DFT results

MnCo3Ni4Ge4 (P-3m1, #164) / DFT-r2SCAN / bulk modulus: 171 GPa
KIrSi (P4/nmm, #129) / r²SCAN+rVV10 / bulk modulus: 33 GPa
Cu3BeFe8O16 (C2, #5) / r²SCAN+U / bulk modulus: 180 GPa
VCoB4 (R3m, #160) / DFT-r2SCAN / bulk modulus: 278 GPa
Mn3Co4Pt (Amm2, #38) / DFT-r2SCAN / bulk modulus: 154 GPa
NbCoC (P4/nmm, #129) / DFT-r2SCAN / bulk modulus: 236 GPa
cubic RbPbCl3 / r²SCAN+rVV10 / bulk modulus: 26 GPa
KCo3O4 (P3121, #152) / r²SCAN+U / bulk modulus: 114 GPa
Pd5Te (C2/m, #12) / DFT-r2SCAN / bulk modulus: 146 GPa
Y2Be2[B2O6(OH)](OH)3 (P21, #4) / r²SCAN+rVV10 / bulk modulus: 156 GPa
Fe2MoO6 (R3m, #160) / DFT-r2SCAN / bulk modulus: 97 GPa
NbV5Zn2 (P-4m2, #115) / DFT-r2SCAN / bulk modulus: 130 GPa